Simulation summary

We ran LDA on In₂GaAs₃ (space group P6₃mc, #186) (remark: doubtful: it includes the strain energy of another functional's geometry) and found that its E − E(P3m1 order, 33% unlike pairs) is -0.178 meV atom⁻¹.